Calculated properties

formula  system  method  remark  core-level Si 2p3/2 binding energy (from the vacuum level of the adsorbate-free surface, calibrated to one measured line) [eV]  core-level Si 2p3/2 binding-energy shift (relative to the substrate's own line) [eV]
p(2×2) asymmetric-dimer reconstruction of clean Si(100)  surface Si atom (bonded to H and 3 Si; 0.2 Å below the adsorbate-free surface's top heavy atom) beside reacted HCOOH (split into CHO2 (on Si) and H (on Si)), surface coverage 0.85 nm⁻²  PBEsol ΔSCF on r2SCAN+rVV10 geometries  other products may be lower  104.60  0.26